Computed values

crystal & symmetry & system & functional & result & measured \\
\hline
gallium aluminum arsenide (Ga$_{2}$AlAs$_{3}$) & I$\bar{4}$m2 & - & PBE & density 4.572 g/cm³; mean distance to the nearest neighbour 2.485 Å; lattice constant a 4.063 Å; lattice constant c 17.22 Å; mean distance from the Ga site to its 4 nearest neighbours 2.490 Å & - \\
Ta$_{3}$Ru$_{8}$Al intermetallic & R3m & - & PBEsol & density 12.71 g/cm³; mean distance to the nearest neighbour 2.640 Å; lattice constant a 5.037 Å; lattice constant c 24.58 Å; mean distance from the Ta site to its 16 nearest neighbours 2.984 Å & - \\
InAlSbAs & R3m & - & PBE & density 4.734 g/cm³; mean distance to the nearest neighbour 2.644 Å; lattice constant a 4.362 Å; lattice constant c 21.62 Å; mean distance from the Al site to its 4 nearest neighbours 2.628 Å & - \\
CO$_{2}$ (carbon dioxide) & P6$_{2}$22 & - & PBEsol & density 3.009 g/cm³; mean distance to the nearest neighbour 1.389 Å; lattice constant a 4.258 Å; lattice constant c 4.640 Å; mean distance from the C site to its 4 nearest neighbours 1.389 Å & CO2 (solid, Pa-3): density = 1.56 g/cm³ (solid) \\
Ru2Si & Pnma & - & PBEsol & density 9.909 g/cm³; mean distance to the nearest neighbour 2.436 Å; lattice constant a 5.234 Å; lattice constant b 3.991 Å; lattice constant c 7.388 Å; mean distance from the Ru site to its 13 nearest neighbours 2.689 Å & density = 9.749 g/cm³ (X-ray) \\
HfSiGe$_{2}$ & P$\bar{4}$m2 & - & PBEsol & density 5.969 g/cm³; mean distance to the nearest neighbour 2.471 Å; lattice constant a 3.955 Å; lattice constant c 6.257 Å; mean distance from the Hf site to its 4 nearest neighbours 2.635 Å & - \\
ordered WNbSe$_{0.5}$Te$_{3.5}$ & Pm & - & rev-vdW-DF2 & density 8.314 g/cm³; mean distance to the nearest neighbour 2.728 Å; lattice constant a 6.491 Å; lattice constant b 3.515 Å; lattice constant c 13.38 Å; β of the conventional cell 93.20 ° & - \\
CrN (chromium nitride) & P6$_{3}$mc & - & PBEsol & density 6.958 g/cm³; mean distance to the nearest neighbour 1.964 Å; lattice constant a 5.353 Å; lattice constant c 5.078 Å; mean distance from the Cr site to its 6 nearest neighbours 2.003 Å & CrN (fcc, Fm-3m): density = 6.14 g/cm³ \\
B1 magnesium selenide & - & - & r²SCAN & density 4.205 g/cm³; mean distance to the nearest neighbour 2.732 Å; lattice constant a 5.464 Å; mean distance from the Se site to its 6 nearest neighbours 2.732 Å & density = 4.27 g/cm³ (halite type), a = 5.46 Å (rock salt, 300 K, X-ray diffraction) \\
L1₂-ordered AgPt$_{3}$ & - & -3% uniaxial strain along [001] & r²SCAN & density 18.43 g/cm³; mean distance to the nearest neighbour 2.786 Å; shortest distance from Ag to its first shell of neighbours 2.786 Å; longest distance from Ag to its first shell of neighbours 2.847 Å; mean transverse strain 1.347 % & - \\
MnGa$_{4}$ intermetallic & Im$\bar{3}$m & +2.4% biaxial strain in the (001) plane & PBE & density 6.069 g/cm³; mean distance to the nearest neighbour 2.458 Å; shortest distance from Ga to its first shell of neighbours 2.458 Å; longest distance from Ga to its first shell of neighbours 2.458 Å; strain normal to the (001) plane -1.389 % & - \\
ReAsBr & P$\bar{6}$m2 & - & rVV10 & density 9.256 g/cm³; mean distance to the nearest neighbour 2.649 Å; lattice constant a 3.181 Å; lattice constant c 13.96 Å; mean distance from the As site to its 3 nearest neighbours 2.580 Å & - \\